Computed values

amorphous oxide with a metal composition of In:Ga:Zn = 1:4:1, Ga atom (bonded to 4 O; 3.26 Å from the defect) at interstitial H (charge +1; as a hydroxyl; nearest metals Zn at 2.4 Å, Ga at 2.6 Å, In at 2.7 Å, Ga at 2.9 Å and Ga at 3.3 Å) | DFT (r2SCAN) (remark: such values missed their lab check; a learned potential made the glass) | C_Q(⁷¹Ga) -12.7 MHz | asymmetry parameter of the nuclear quadrupole interaction 0.28
amorphous ternary oxide containing gallium and zinc in a mole ratio of 1 to 1, Ga atom (bonded to 4 O; 3.37 Å from the defect) at interstitial H (charge -1; as H on metal; nearest metals Zn at 1.7 Å, Zn at 1.7 Å, Zn at 3.2 Å, Ga at 3.3 Å and Ga at 3.3 Å) | HSE06 on r²SCAN geometries (remark: such values missed their lab check; a learned potential made the glass; usually not the lowest form at this charge) | C_Q(⁷¹Ga) 17.7 MHz
amorphous Ga-Zn oxide (Ga:Zn = 5:1), Ga atom (bonded to 4 O; 3.26 Å from the defect) at interstitial H (charge -1; as H on metal; nearest metals Zn at 1.7 Å, Ga at 1.7 Å, Zn at 2.5 Å, Ga at 2.9 Å and Ga at 3.1 Å) | HSE06 on r²SCAN geometries (remark: such values missed their lab check; a learned potential made the glass; usually not the lowest form at this charge) | C_Q(⁷¹Ga) 14.5 MHz
amorphous ternary oxide containing gallium and zinc in a mole ratio of 2 to 1, Ga atom (bonded to 4 O; 3.10 Å from the defect) at interstitial H (charge -1; as H on metal; nearest metals Zn at 1.7 Å, Zn at 1.7 Å, Ga at 2.5 Å, Ga at 3.1 Å and Ga at 3.3 Å) | HSE06 on r²SCAN geometries (remark: such values missed their lab check; a learned potential made the glass; usually not the lowest form at this charge; includes a lasting rearrangement of the glass) | C_Q(⁷¹Ga) -18.0 MHz
amorphous InGaZnO4 (a-InGaZnO4), Ga atom (bonded to 5 O; to 6 O without the defect; 3.64 Å from the defect) at an O vacancy holding one H (charge -1; as H on metal; the missing O was bonded to 1 Ga and 3 Zn; nearest metals Zn at 1.6 Å, Zn at 1.8 Å, Ga at 1.9 Å, Zn at 2.0 Å and In at 3.4 Å) | DFT (r2SCAN) (remark: such values missed their lab check; a learned potential made the glass; metals trap two of the electrons, and in HSE06 such forms are almost never as stable as charge +1) | C_Q(⁷¹Ga) 15.1 MHz | asymmetry parameter of the nuclear quadrupole interaction 0.63
amorphous ternary oxide containing indium and gallium in a mole ratio of 1 to 5, Ga atom (bonded to 4 O at 1.83 to 1.91 Å) (the higher in coupling of 2 such), defect-free, quenched sample 5 | LAK on r²SCAN geometries (remark: such values missed their lab check; a learned potential made the glass) | C_Q(⁷¹Ga) 16.9 MHz
amorphous Ga2O3 (a-Ga2O3), Ga atom (bonded to 4 O at 1.79 to 1.92 Å), defect-free, quenched sample 8 | r²SCAN with semicore states (remark: such values missed their lab check; a learned potential made the glass) | C_Q(⁷¹Ga) 15.8 MHz
amorphous oxide with a metal composition of In:Ga:Zn = 2:3:1, Ga atom (neighbours O at 1.79, 1.84, 1.88 and 1.89 Å; nearest metal Ga at 2.96 Å; 1.93 Å from the defect) at an O vacancy (charge +2; the missing O was bonded to 1 In and 2 Ga; nearest metals Ga at 1.9 Å, Ga at 2.3 Å, In at 2.5 Å, In at 3.0 Å and Ga at 3.2 Å) | DFT (r2SCAN) (remark: such values missed their lab check; a learned potential made the glass) | C_Q(⁷¹Ga) 19.6 MHz | asymmetry parameter of the nuclear quadrupole interaction 0.41
amorphous ternary oxide containing indium and gallium in a mole ratio of 1 to 2, Ga atom (bonded to 4 O; 3.59 Å from the defect) at interstitial H (charge -1; as H on metal; nearest metals Ga at 1.6 Å, In at 2.5 Å, Ga at 2.7 Å, Ga at 2.8 Å and In at 3.5 Å) | DFT (r2SCAN) (remark: such values missed their lab check; a learned potential made the glass; usually not the lowest form at this charge; includes a lasting rearrangement of the glass) | C_Q(⁷¹Ga) -15.5 MHz | asymmetry parameter of the nuclear quadrupole interaction 0.77
amorphous oxide with a metal composition of In:Ga:Zn = 1:3:2, Ga atom (bonded to 4 O; 2.61 Å from the defect) at interstitial H (charge -1; as H on metal; nearest metals Ga at 1.8 Å, In at 2.1 Å, Ga at 2.5 Å, Zn at 2.6 Å and Ga at 2.6 Å) | DFT (r2SCAN) (remark: such values missed their lab check; a learned potential made the glass; usually not the lowest form at this charge; the sign means little, as η is near 1) | C_Q(⁷¹Ga) 12.4 MHz | asymmetry parameter of the nuclear quadrupole interaction 0.97
amorphous oxide with a metal composition of In:Ga:Zn = 3:2:1, Ga atom (bonded to 5 O; to 4 O without the defect; 3.95 Å from the defect) at an O vacancy holding one H (charge +1; as H on metal; the missing O was bonded to 3 In and 1 Ga; nearest metals In at 2.1 Å, In at 2.3 Å, In at 2.3 Å, Ga at 2.4 Å and Ga at 3.7 Å) | LAK on r²SCAN geometries (remark: such values missed their lab check; a learned potential made the glass) | C_Q(⁷¹Ga) -8.0 MHz
amorphous ternary oxide containing indium and gallium in a mole ratio of 2 to 1, Ga atom (bonded to 5 O; 3.12 Å from the defect) at an O vacancy holding one H (charge -1; as H on metal; the missing O was bonded to 1 In and 2 Ga; nearest metals Ga at 1.7 Å, Ga at 1.9 Å, In at 1.9 Å, In at 3.2 Å and In at 3.3 Å) | LAK on r²SCAN geometries (remark: such values missed their lab check; a learned potential made the glass; it may ionize in a larger cell; metals trap two of the electrons, and in HSE06 such forms are almost never as stable as charge +1) | C_Q(⁷¹Ga) 10.9 MHz